TPSS gives K (space group #229) an electronic density of states near the Fermi level (within about 0.2 eV) of 0.740 states/eV per atom and an avg. Fermi velocity v_F of 8.270 10⁵ m/s.